Calculated properties

1. NbSbF10 [P-1], holes: HSE06 with spin–orbit coupling (remark: The holes are so heavy that they may hop rather than move in bands, which the calculation assumes) Seebeck coefficient at room temperature and a carrier concentration of 1e+18 cm⁻³ 761 μV/K, Seebeck coefficient at room temperature and a carrier concentration of 1e+19 cm⁻³ 563 μV/K, Seebeck coefficient at room temperature and a carrier concentration of 1e+20 cm⁻³ 364 μV/K, Seebeck coefficient at room temperature and a carrier concentration of 1e+21 cm⁻³ 167 μV/K
2. RbPrS2 [R-3m], holes: r2SCAN with spin–orbit coupling Seebeck coefficient at room temperature and a carrier concentration of 1e+18 cm⁻³ 520 μV/K, Seebeck coefficient at room temperature and a carrier concentration of 1e+19 cm⁻³ 327 μV/K, Seebeck coefficient at room temperature and a carrier concentration of 1e+20 cm⁻³ 166 μV/K, Seebeck coefficient at room temperature and a carrier concentration of 1e+21 cm⁻³ 72 μV/K
3. LaV$_{3}$O$_{9}$ [No. 11], conduction-band electrons: r2SCAN with spin–orbit coupling Seebeck coefficient at room temperature and a carrier concentration of 1e+18 cm⁻³ -700 μV/K, Seebeck coefficient at room temperature and a carrier concentration of 1e+19 cm⁻³ -502 μV/K, Seebeck coefficient at room temperature and a carrier concentration of 1e+20 cm⁻³ -307 μV/K, Seebeck coefficient at room temperature and a carrier concentration of 1e+21 cm⁻³ -131 μV/K
4. Ag$_{2}$CdSiS$_{4}$ [No. 121], conduction-band electrons: HSE06 with spin–orbit coupling Seebeck coefficient at room temperature and a carrier concentration of 1e+18 cm⁻³ -305 μV/K, Seebeck coefficient at room temperature and a carrier concentration of 1e+19 cm⁻³ -129 μV/K, Seebeck coefficient at room temperature and a carrier concentration of 1e+20 cm⁻³ -35 μV/K
5. cubic elpasolite Cs$_{2}$KYF$_{6}$, holes: r2SCAN with spin–orbit coupling (remark: The holes are so heavy that they may hop rather than move in bands, which the calculation assumes) Seebeck coefficient at room temperature and a carrier concentration of 1e+18 cm⁻³ 866 μV/K, Seebeck coefficient at room temperature and a carrier concentration of 1e+19 cm⁻³ 667 μV/K, Seebeck coefficient at room temperature and a carrier concentration of 1e+20 cm⁻³ 469 μV/K, Seebeck coefficient at room temperature and a carrier concentration of 1e+21 cm⁻³ 271 μV/K
6. Ta$_{3}$O$_{7}$F [No. 65], conduction-band electrons: HSE06 with spin–orbit coupling Seebeck coefficient at room temperature and a carrier concentration of 1e+18 cm⁻³ -520 μV/K, Seebeck coefficient at room temperature and a carrier concentration of 1e+19 cm⁻³ -325 μV/K, Seebeck coefficient at room temperature and a carrier concentration of 1e+20 cm⁻³ -151 μV/K, Seebeck coefficient at room temperature and a carrier concentration of 1e+21 cm⁻³ -37 μV/K
7. Au$_{3}$GeP$_{7}$ [No. 11], holes: r2SCAN with spin–orbit coupling (remark: The undoped crystal's own electrons and holes change the coefficient by 10 μV/K or more up to 10²⁰ per cm³ at 300 K, up to 10²¹ at 600 K and up to 10²¹ at 900 K, and the second set's often at heavier doping and lower temperature too. Those values hang on the overlap, and on giving electrons and holes the same relaxation time. r2SCAN can close a real gap. HSE06 gives these bands no gap) Seebeck coefficient at room temperature and a carrier concentration of 1e+18 cm⁻³ 11 μV/K, Seebeck coefficient at room temperature and a carrier concentration of 1e+19 cm⁻³ 11 μV/K, Seebeck coefficient at room temperature and a carrier concentration of 1e+20 cm⁻³ 17 μV/K, Seebeck coefficient at room temperature and a carrier concentration of 1e+21 cm⁻³ 25 μV/K
8. C$_{9}$H$_{7}$NaO$_{7}$ [No. 2], holes: r2SCAN with spin–orbit coupling Seebeck coefficient at room temperature and a carrier concentration of 1e+18 cm⁻³ 674 μV/K, Seebeck coefficient at room temperature and a carrier concentration of 1e+19 cm⁻³ 476 μV/K, Seebeck coefficient at room temperature and a carrier concentration of 1e+20 cm⁻³ 278 μV/K, Seebeck coefficient at room temperature and a carrier concentration of 1e+21 cm⁻³ 84 μV/K
9. LaP$_{7}$ [No. 14], holes: HSE06 with spin–orbit coupling Seebeck coefficient at room temperature and a carrier concentration of 1e+18 cm⁻³ 616 μV/K, Seebeck coefficient at room temperature and a carrier concentration of 1e+19 cm⁻³ 418 μV/K, Seebeck coefficient at room temperature and a carrier concentration of 1e+20 cm⁻³ 230 μV/K, Seebeck coefficient at room temperature and a carrier concentration of 1e+21 cm⁻³ 76 μV/K
10. cubic PbZrO$_{3}$, conduction-band electrons: HSE06 with spin–orbit coupling Seebeck coefficient at room temperature and a carrier concentration of 1e+18 cm⁻³ -443 μV/K, Seebeck coefficient at room temperature and a carrier concentration of 1e+19 cm⁻³ -250 μV/K, Seebeck coefficient at room temperature and a carrier concentration of 1e+20 cm⁻³ -91 μV/K, Seebeck coefficient at room temperature and a carrier concentration of 1e+21 cm⁻³ -24 μV/K
11. LaCuZnP$_{2}$ [No. 156], holes: r2SCAN with spin–orbit coupling (remark: The undoped crystal's own electrons and holes change the coefficient by 10 μV/K or more up to 10¹⁸ per cm³ at 300 K, up to 10¹⁹ at 600 K and up to 10²⁰ at 900 K, and the second set's often at heavier doping and lower temperature too. Those values, of which some even have their sign reversed, hang on the gap, and on giving electrons and holes the same relaxation time. r2SCAN usually makes a gap too narrow. HSE06 gives these bands a gap of 0.48 eV) Seebeck coefficient at room temperature and a carrier concentration of 1e+18 cm⁻³ 424 μV/K, Seebeck coefficient at room temperature and a carrier concentration of 1e+19 cm⁻³ 263 μV/K, Seebeck coefficient at room temperature and a carrier concentration of 1e+20 cm⁻³ 101 μV/K, Seebeck coefficient at room temperature and a carrier concentration of 1e+21 cm⁻³ 42 μV/K
12. Li$_{2}$ZnGeO$_{4}$ [No. 31], conduction-band electrons: HSE06 with spin–orbit coupling Seebeck coefficient at room temperature and a carrier concentration of 1e+18 cm⁻³ -377 μV/K, Seebeck coefficient at room temperature and a carrier concentration of 1e+19 cm⁻³ -189 μV/K, Seebeck coefficient at room temperature and a carrier concentration of 1e+20 cm⁻³ -56 μV/K
13. PbZrO4 [I41md], electrons: r2SCAN with spin–orbit coupling Seebeck coefficient at room temperature and a carrier concentration of 1e+18 cm⁻³ -340 μV/K, Seebeck coefficient at room temperature and a carrier concentration of 1e+19 cm⁻³ -158 μV/K, Seebeck coefficient at room temperature and a carrier concentration of 1e+20 cm⁻³ -44 μV/K
14. Ruddlesden–Popper Sr$_{3}$Ti$_{2}$O$_{7}$, conduction-band electrons: HSE06 with spin–orbit coupling Seebeck coefficient at room temperature and a carrier concentration of 1e+18 cm⁻³ -512 μV/K, Seebeck coefficient at room temperature and a carrier concentration of 1e+19 cm⁻³ -315 μV/K, Seebeck coefficient at room temperature and a carrier concentration of 1e+20 cm⁻³ -135 μV/K, Seebeck coefficient at room temperature and a carrier concentration of 1e+21 cm⁻³ -25 μV/K
15. Cu$_{2}$CdSiSe$_{3}$S [No. 8], holes: r2SCAN with spin–orbit coupling (remark: The undoped crystal's own electrons and holes change the coefficient by 10 μV/K or more up to 10¹⁸ per cm³ at 900 K, and the second set's often at heavier doping and lower temperature too. Those values hang on the gap, and on giving electrons and holes the same relaxation time. r2SCAN usually makes a gap too narrow. HSE06 gives these bands a gap of 1.64 eV) Seebeck coefficient at room temperature and a carrier concentration of 1e+18 cm⁻³ 572 μV/K, Seebeck coefficient at room temperature and a carrier concentration of 1e+19 cm⁻³ 377 μV/K, Seebeck coefficient at room temperature and a carrier concentration of 1e+20 cm⁻³ 204 μV/K, Seebeck coefficient at room temperature and a carrier concentration of 1e+21 cm⁻³ 90 μV/K
16. C [Fd-3m], holes: HSE06 with spin–orbit coupling Seebeck coefficient at room temperature and a carrier concentration of 1e+18 cm⁻³ 526 μV/K, Seebeck coefficient at room temperature and a carrier concentration of 1e+19 cm⁻³ 330 μV/K, Seebeck coefficient at room temperature and a carrier concentration of 1e+20 cm⁻³ 147 μV/K, Seebeck coefficient at room temperature and a carrier concentration of 1e+21 cm⁻³ 38 μV/K